First-principles data

Within HSE06 hybrid DFT, Sc2SnO5 (space group C2/c) is found to have a calculated E$_{g}$ of 4.23 eV.